DFT results

ordered Hf$_{0.25}$Zr$_{0.75}$O$_2$ (Amm2, No. 38), -1.5% biaxial strain in the (010) plane | PET-OMat-S (machine-learned potential) | V/N 11.3 Å³/atom
Ni$_3$CoFe$_8$ (P$\bar{3}$m1, No. 164) | SevenNet-0 (machine-learned potential) | V/N 10.4 Å³/atom